{"formula": "Fr3Lu(PO4)2", "sg": "P-3m1", "case": "Mg on Lu's site, in the growth that favours it most", "xc": "r2SCAN with HSE06 band edges", "remark": "further charges may be stable", "formation energy ΔEf with the Fermi level at the center of the bandgap [eV]": 0.46}
{"formula": "InIrSe3 (0001) surface", "sg": "No. 148", "case": "terminated by a half-occupied layer of In over 3 Se, from the bulk band edges", "xc": "r2SCAN+rVV10", "electron affinity (EA) [eV]": 4.70}